Calculated properties

At the GGA-PBE level, GaInSb2 in C2/m shows a mean distance from the In site to its 8 nearest neighbours of 3.219 Å. According to r²SCAN, wolframite indium tantalate in P2/c, monoclinic has a mean distance from the In site to its 8 nearest neighbours of 2.443 Å.